r2SCAN gives SrLa5Ag6 (space group Cmmm) a La 5d PDOS per atom integrated over occupied states of 2.3, a mean energy of the filled lanthanum 5d states measured from the Fermi level of -1.67 eV, a La 4f PDOS per atom integrated over occupied states of 0.1, a mean energy of the filled lanthanum 4f states measured from the Fermi level of -1.54 eV, an Ag 4d PDOS per atom integrated over occupied states of 9.7 and a mean energy of the filled silver 4d states measured from the Fermi level of -5.02 eV.

r2SCAN gives Ca3Ge (space group P21/m) a Ge 4s PDOS per atom integrated over occupied states of 1.8, a mean energy of the filled germanium 4s states measured from the Fermi level of -8.01 eV, a Ge 4p PDOS per atom integrated over occupied states of 4.5 and a mean energy of the filled germanium 4p states measured from the Fermi level of -1.69 eV.

r2SCAN predicts that AmCm3(PO4)4 (space group Cm) has an occupation number n_5f per Cm atom of 7.1, a mean energy of filled Cm 5f states referenced to the top of the valence band of -1.78 eV, a P 3p PDOS per atom integrated over occupied states of 1.0, a centroid of the occupied P 3p PDOS (E_VBM = 0) of -6.84 eV, an O 2p PDOS per atom integrated over occupied states of 4.9 and a centroid of the occupied O 2p PDOS (E_VBM = 0) of -4.43 eV.

r2SCAN gives In4Sn3O12 (space group P-1) an In 5s PDOS per atom integrated over occupied states of 0.6, a centroid of the occupied In 5s PDOS (E_VBM = 0) of -4.66 eV, an In 5p PDOS per atom integrated over occupied states of 0.7, a centroid of the occupied In 5p PDOS (E_VBM = 0) of -2.88 eV, a Sn 5s PDOS per atom integrated over occupied states of 0.7 and a centroid of the occupied Sn 5s PDOS (E_VBM = 0) of -6.17 eV.

r²SCAN+rVV10 gives La3Sb3N (space group C2/m) a Sb 5p PDOS per atom integrated over occupied states of 3.5, a mean energy of the filled antimony 5p states measured from the Fermi level of -2.32 eV, a N 2p PDOS per atom integrated over occupied states of 3.8 and a mean energy of the filled nitrogen 2p states measured from the Fermi level of -2.91 eV.

r2SCAN predicts that LiPdAl2 (space group Fm-3m) has a Pd 4d PDOS per atom integrated over occupied states of 9.3, a mean energy of the filled palladium 4d states measured from the Fermi level of -4.34 eV, an Al 3p PDOS per atom integrated over occupied states of 2.4 and a mean energy of the filled aluminum 3p states measured from the Fermi level of -3.52 eV.

r²SCAN+rVV10 predicts that Y4MgS2 (space group Cmcm) has an Y 4d PDOS per atom integrated over occupied states of 2.2, a mean energy of the filled yttrium 4d states measured from the Fermi level of -2.01 eV, a S 3p PDOS per atom integrated over occupied states of 4.6 and a mean energy of the filled sulfur 3p states measured from the Fermi level of -5.13 eV.

r2SCAN gives CaLa2Au6 (space group P6/mmm) a La 5d PDOS per atom integrated over occupied states of 2.2, a mean energy of the filled lanthanum 5d states measured from the Fermi level of -2.87 eV, a La 4f PDOS per atom integrated over occupied states of 0.2, a mean energy of the filled lanthanum 4f states measured from the Fermi level of -2.37 eV, an Au 5d PDOS per atom integrated over occupied states of 9.7 and a mean energy of the filled gold 5d states measured from the Fermi level of -4.64 eV.